Simulation summary

Formula; Space group; Theory; Shear modulus of elasticity [GPa]; Modulus of elasticity [GPa]
Mn3 N4 Sc1; Pm-3m; r2SCAN; 140; 341
Cs8 I6 Pd1; Pm-3m; r2SCAN+rVV10; 8; 19